First-principles data

r2SCAN+U run on ZrTiO3 [Ibca] finished: density = 4.98 g/cc, energy above the lowest-energy combination of other phases = 96 meV per atom
r2SCAN run on Zr2W3B3 [P21/m] finished: density = 12.11 g/cc, energy above the lowest-energy combination of other phases = 83 meV per atom, E_coh = 7.27 eV atom⁻¹, Fermi-level density of states = 0.28 per eV per atom
r2SCAN+U run on BaCoPtO4 [P-1] finished: density = 7.86 g/cc, energy above the lowest-energy combination of other phases = 104 meV per atom
r2SCAN run on Co11Ni2Ga3 [R-3m] finished: density = 8.88 g/cc, energy above the lowest-energy combination of other phases = 61 meV per atom, E_coh = 4.44 eV atom⁻¹, Fermi-level density of states = 0.69 per eV per atom
r2SCAN run on Ca3WInAs5 [P-1] finished: density = 5.35 g/cc, energy above the lowest-energy combination of other phases = 63 meV per atom, E_coh = 3.91 eV atom⁻¹
r2SCAN+rVV10 run on Cu5InSe4 [Pc] finished: density = 6.32 g/cc, energy above the lowest-energy combination of other phases = 46 meV per atom, E_coh = 3.67 eV atom⁻¹, Fermi-level density of states = 0.09 per eV per atom
r2SCAN+rVV10 run on Ca6As2S3 [C2/m] finished: density = 2.71 g/cc, energy above the lowest-energy combination of other phases = 114 meV per atom, E_coh = 4.48 eV atom⁻¹
PBEsol run on NiCoSe4 [P21/c] finished: density = 7.45 g/cc, energy above the lowest-energy combination of other phases = 18 meV per atom, Fermi-level density of states = 0.68 per eV per atom
r2SCAN+U run on GeMoO4 [I41md] finished: density = 6.16 g/cc, energy above the lowest-energy combination of other phases = 32 meV per atom
r2SCAN+rVV10 run on Co2Zr2TaN5 [Cm] finished: density = 8.38 g/cc, energy above the lowest-energy combination of other phases = 96 meV per atom, E_coh = 6.56 eV atom⁻¹
r2SCAN run on RbK2LiGe2Si2 [Pnma] finished: density = 2.59 g/cc, energy above the lowest-energy combination of other phases = 7 meV per atom, E_coh = 2.88 eV atom⁻¹
r2SCAN run on LaSc2N3 [P63/mmc] finished: density = 4.54 g/cc, energy above the lowest-energy combination of other phases = 316 meV per atom, E_coh = 6.04 eV atom⁻¹, Fermi-level density of states = 0.04 per eV per atom
r2SCAN+U run on Cu15Fe3Sc15GaAlTiO38N [P3] finished: density = 4.65 g/cc, energy above the lowest-energy combination of other phases = 60 meV per atom
r2SCAN+rVV10 run on Li16Ba3Te11 [R-3m] finished: density = 3.93 g/cc
r2SCAN+rVV10 run on IrO(AsO4) [P-1] finished: density = 6.09 g/cc, energy above the lowest-energy combination of other phases = 144 meV per atom, E_coh = 4.47 eV atom⁻¹
r2SCAN run on magnesium boronitride [P63/mmc] finished: density = 2.41 g/cc, energy above the lowest-energy combination of other phases = 16 meV per atom, E_coh = 4.71 eV atom⁻¹ [experimental value: density = 2.39 g/cm³ (hexagonal, Mg3BN3(I), low-pressure phase)]
r2SCAN run on SrNiAg [P21/m] finished: density = 5.73 g/cc, energy above the lowest-energy combination of other phases = 28 meV per atom, E_coh = 3.27 eV atom⁻¹, Fermi-level density of states = 0.72 per eV per atom
r2SCAN run on cuprous sulfide [P43212] finished: density = 6.06 g/cc, energy above the lowest-energy combination of other phases = 24 meV per atom, E_coh = 3.77 eV atom⁻¹ [experimental value: density = 5.93 g/cm³ (tetragonal, quenched high-pressure form, specific gravity); Cu2S (phase not stated): cohesive energy = 3.55 eV per atom (heats of formation)]
r2SCAN run on SrNb2O5 [Pmmm] finished: density = 5.60 g/cc, energy above the lowest-energy combination of other phases = 227 meV per atom, E_coh = 6.41 eV atom⁻¹, Fermi-level density of states = 0.23 per eV per atom
r2SCAN run on HfNb3Fe3RuAl16 [P4mm] finished: density = 5.34 g/cc, E_coh = 4.71 eV atom⁻¹, Fermi-level density of states = 0.285 per eV per atom
r2SCAN+rVV10 run on Sn2SiO4 [P-4m2] finished: density = 4.35 g/cc, energy above the lowest-energy combination of other phases = 83 meV per atom, E_coh = 5.37 eV atom⁻¹
r2SCAN run on SrCuScF6 [P-1] finished: density = 4.16 g/cc, energy above the lowest-energy combination of other phases = 83 meV per atom, E_coh = 5.21 eV atom⁻¹
r2SCAN run on Y3Co13B2 [P6/mmm] finished: density = 7.60 g/cc, energy above the lowest-energy combination of other phases = 52 meV per atom, E_coh = 4.95 eV atom⁻¹, Fermi-level density of states = 0.91 per eV per atom
r2SCAN+rVV10 run on CdSnSb2 [I-42d] finished: density = 5.73 g/cc, energy above the lowest-energy combination of other phases = -5 meV per atom, E_coh = 2.65 eV atom⁻¹, Fermi-level density of states = 0.00 per eV per atom
r2SCAN run on GeTaO4 [Imma] finished: density = 6.07 g/cc, energy above the lowest-energy combination of other phases = 56 meV per atom, E_coh = 6.29 eV atom⁻¹
r2SCAN run on Mn4Pd2Cu2N [I4/mmm] finished: density = 8.23 g/cc, energy above the lowest-energy combination of other phases = 43 meV per atom, E_coh = 4.12 eV atom⁻¹, Fermi-level density of states = 0.31 per eV per atom
r2SCAN run on Ti3Sn8 [Pmmm] finished: density = 6.62 g/cc, E_coh = 3.59 eV atom⁻¹, Fermi-level density of states = 0.552 per eV per atom
r2SCAN run on Fe2GeSi [P21] finished: density = 7.43 g/cc, energy above the lowest-energy combination of other phases = 125 meV per atom, E_coh = 4.52 eV atom⁻¹, Fermi-level density of states = 0.38 per eV per atom
r2SCAN+rVV10 run on MgSn3As2Br2 [P-3m1] finished: density = 5.47 g/cc, energy above the lowest-energy combination of other phases = 30 meV per atom, E_coh = 3.32 eV atom⁻¹, Fermi-level density of states = 0.19 per eV per atom
r2SCAN+rVV10 run on CrTi3Se6S2 [C2/m] finished: density = 4.85 g/cc, energy above the lowest-energy combination of other phases = 29 meV per atom, E_coh = 4.59 eV atom⁻¹, Fermi-level density of states = 0.26 per eV per atom
r2SCAN run on rock-salt palladium monocarbide finished: density = 9.20 g/cc, E_coh = 4.40 eV atom⁻¹, Fermi-level density of states = 0.51 per eV per atom
r2SCAN+rVV10 run on AuAl2TiS5 [Pc] finished: density = 4.41 g/cc, energy above the lowest-energy combination of other phases = 43 meV per atom, E_coh = 4.67 eV atom⁻¹, Fermi-level density of states = 0.13 per eV per atom